[hybrid DFT (HSE06)] near-interfacial C_i defect in the Al2O3-on-4H-SiC(0001) structure, 2.8 Å into the amorphous Al2O3 from interface 1, the Si face, (0001), of 4H-SiC against Al2O3, bonded to 1 Al + 2 O at charge +2, bonded to 2 Al + 1 H + 1 O at charge -2 (remark: one site in one model; its rebonding leaves an atom further out short of a bond; the defect moves or rebonds away from this site): net spin moment (charge state -1) = 1 μB, length of the C atom's shortest bond, to H (charge state -1) = 1.107 Å, intrinsic atomic orbital (IAO) charge of the C atom (charge state -1) = -0.64 e, largest Hirshfeld spin of one atom, on Si (charge state -1) = 0.53 μB
[harmonic transition-state theory on rev-vdW-DF2] decomposition of Co(CO)3(NO)* to Co(CO)2(NO)* + CO* on the (110) face of CoAl terminated by both aluminum and cobalt and carrying 14.3 Al adatoms per square nanometer, 0.91 nm² cell (remark: this method missed its lab check on clean surfaces' barriers; the surface itself rearranges; only an estimate, as no saddle converged; may be too fast, as any rise to the separated fragments isn't counted): log10 of the reaction probability per collision from the gas (300 °C) = 0.0
[rev-vdW-DF2] low-cristobalite SiO2(101) (single-silanol coverage: 4.9 nm⁻²), band of the O-H stretch of OH bonded to C and Hf (one mode per cell) at the reacting site after the step O-HfCl3* + glycol → O-HfCl2(OCH2CH2OH)* + HCl (earlier: HfCl4 binds at O-H and loses Cl as HCl), 1.6 nm² cell (remark: not checked against measurements; the product may have lower forms): infrared intensity (per cell, field normal to the surface) = 37 km/mol
[r²SCAN-D4/SMD//B3LYP-D4 with no outer waters] the aqueous equilibrium [WO2(C2O4)(OH)(H2O)]⁻ + C2H2O4 ⇌ [WO2(C2HO4)(C2O4)(H2O)]⁻ + H2O, ligand, in any protonation state: oxalate (remark: not checked against measurements, and ωB97M-V/SMD's mean absolute error on binding constants is 9.3 log units): log10 of the equilibrium constant at 25 °C = -2.3
[ωB97M-V//r²SCAN+rVV10] amorphous Al2O3 film surface carrying 7.2 fluorine atoms per nm², ligand transfer F* + Zn(C2H5)2 → C2H5* + ZnF(C2H5), which hands C2H5 to a top Al atom (originally bonded to 2 O and 2 F), 1.11 nm² cell (remark: not checked against measurements; one patch of a glass that a learned potential made; the surface is metastable, as it has a lower form): energy of the most strongly bound state found (relative to the separated reactants) = -1.39 eV, reaction energy (from the most strongly bound state found to the separated products) = 2.00 eV
[DD-r²SCAN] HfZrO4 (No. 7), vacancy–La complex (V_O–La_Zr), an ordered alloy, in its lowest form at each charge (remark: not checked against measurements): relaxation volume (charge +1, Fermi level at the valence band top) = 7.8 Å³, relaxation volume (charge +1, Fermi level at the conduction band bottom) = 9.9 Å³, slope of the formation energy with tensile biaxial strain in the (001) plane (charge +1, Fermi level at the valence band top) = -116 meV/%, slope of the formation energy with tensile strain under uniaxial stress along [100] (charge +1, Fermi level at the valence band top) = -76 meV/%
[ωB97M-V/SMD//B3LYP-D4] Si–H bond cleavage in the silicon cluster model Si(SiH3)3-H by HF2⁻ in aqueous solution, 4 further explicit waters, etchant at 1 mol/L, associative path (remark: this method missed its lab check; the change with temperature is unreliable): Gibbs energy barrier at 80 °C (largest rise from the reactants or any minimum reached first) = 94.3 kJ/mol, log10 of the Eyring rate per bond in s⁻¹ (80 °C, 1 mol/L of etchant) = -1.1
[TASK] substitutional In on an Si site near the amorphous SiO2/amorphous InGaZnO4 interface, 0.9 Å into the amorphous SiO2 from interface 2, at a site bonded to 4 O (remark: one site in one model; one charge is only metastable; includes a wider rearrangement of the stack; the same calculation in HSE06 missed its lab check): transition level above valence band of amorphous InGaZnO4 (0/-1) = -0.10 eV
[ωB97X-D3(BJ)] gaseous BBrF2: dipole moment = 0.25 D
[rev-vdW-DF2] a bilayer of GaSe-type Ga2SeTe (Te-Ga-Ga-Se from the bottom) on SnSe2 in AbC BccB stacking, sites lettered from the bottom, anions in capitals, strained to a common lattice (remark: not checked against measurements; rough, as the gap is nearly or fully closed; sensitive to the choice of valence shells): energy relative to AbC AbbA stacking = 8.55 meV per unit cell, interlayer spacing between the facing atomic planes = 3.210 Å
[hybrid DFT (HSE06)] InGaZnO4 (No. 10), Zn–N complex (Zn_Ga–N_O), with its cations ordered, on the O site with 1 Ga + 3 In neighbours at a mean 2.15 Å, net spin 1 μB at charge +3 and 2 μB at charge +2, in a metastable form at charge +2 (remark: it has rearranged away from the named sites; an unsure charge correction; such energies were too low in their lab check): vertical photoionization energy (electron release from charge +2) = 1.26 eV, vertical emission energy if radiative (hole capture at charge +2) = 1.76 eV
[rev-vdW-DF2] CH3 adsorbed on Ir(111) precovered with 2.5 Me-amd per nm², 1.61 nm² cell, Me-amd: N,N'-dimethylacetamidinate (remark: this method missed its lab check on clean surfaces): adsorption energy (negative if bound) = -2.19 eV